Calculated properties

trigonal InBN2 (P3m1); GW (G₀W₀@HSE06); computed minimum direct band gap 2.111 eV
trigonal SnGeSi4 (P-3m1); hybrid DFT (HSE06) (remark: doubtful); computed minimum direct band gap 0.597 eV
trigonal TiP2O6F2 (P-3); DD-RSH-CAM; computed minimum direct band gap 7.383 eV
Pb4GeTe5 (R-3m); optB88-vdW; computed minimum direct band gap 0.690 eV